Computed values

the Pd-Ag compound PdAg2 [I4/mmm, tetragonal] was studied in r²SCAN+rVV10, where its bulk modulus equals 137 GPa.